Calculated properties

| Formula | Symmetry | Method | Result |
|---|---|---|---|
| GaGeI | Cmcm, orthorhombic | r2SCAN+rVV10 | gallium 4s occupation number per atom 1.2; centre of gravity of the occupied Ga 4s states with respect to the top of the valence band -7.10 eV; gallium 4p occupation number per atom 1.8; germanium 4s occupation number per atom 1.3; centre of gravity of the occupied Ge 4s states with respect to the top of the valence band -9.20 eV; germanium 4p occupation number per atom 2.8 |
| CaCeY2N4 | P2/m | hybrid DFT (HSE06) | calculated minimum direct energy gap 1.26 eV; calculated Eg (with SOC) 1.23 eV |
| intermetallic NbV4W3 | Pmmm, orthorhombic | DFT (r2SCAN) | interband ε2 averaged over 800–2500 nm 26 |
| alpha-cristobalite beryllium fluoride | - | DFT (r2SCAN) | electron mass m* in the basal (ab) plane 0.68 m_0; electron mass parallel to the c-axis 0.67 m_0 |
| intermetallic ScRh4Zn3 | R-3m, rhombohedral | DFT (r2SCAN) | scandium 3d density of states at the Fermi energy per eV per scandium atom 0.18; rhodium 4d density of states at the Fermi energy per eV per rhodium atom 0.58; zinc 3d density of states at the Fermi energy per eV per zinc atom 0.017 |
| Ca2PdO4 (calcium palladium oxide) | Pbam, orthorhombic | DFT (r2SCAN) | second-order elastic constant C11 195 GPa; second-order elastic constant C12 101 GPa; second-order elastic constant C13 53.1 GPa; second-order elastic constant C22 186 GPa; second-order elastic constant C23 85.5 GPa; second-order elastic constant C33 277 GPa |
| La2In5Ge (lanthanum indium germanide) | Pbam, orthorhombic | DFT (r2SCAN) | imaginary part of the interband dielectric function at 3 eV 8.2; imaginary part of the interband dielectric function at 5 eV 7.1 |
| intermetallic LaAg4Al2 | I4/mmm, tetragonal | DFT (r2SCAN) | aluminum 3p occupation number per atom 2.6; aluminum 3p band centre (filled states only, Fermi level at zero) -3.26 eV |
| Egyptian blue | P4/ncc, tetragonal | r2SCAN+U | shortest Si–O distance 1.59 Å; shortest Cu–O distance 1.93 Å; shortest Ca–O distance 2.36 Å |
| MgMn4P2 (magnesium manganese phosphide) | Cmmm, orthorhombic | DFT (r2SCAN) | abs. cross section per particle volume (small sphere in water, 400–700 nm) 13 μm²/μm³; abs. cross section per particle volume (small sphere in water, 700–1350 nm) 4.9 μm²/μm³ |
| EuAl2Si2 (europium aluminum silicide) | P-3m1, trigonal | DFT (r2SCAN) | shortest Al–Si distance 2.52 Å; shortest Eu–Si distance 3.07 Å |
| CeIrGaH (cerium iridium gallium hydride) | P4/nmm, tetragonal | DFT (r2SCAN) | shortest Ce–H distance 2.45 Å; shortest Ir–Ga distance 2.49 Å |